Simulation summary

At the PBE+U level, Gd4Mn3Ga8Sn8 (P4/mmm) shows a theoretical E$_g$ sampled on the k-grid (possibly larger than the full-zone gap, set to 0 when less than 0.1 eV) of 0.00 eV.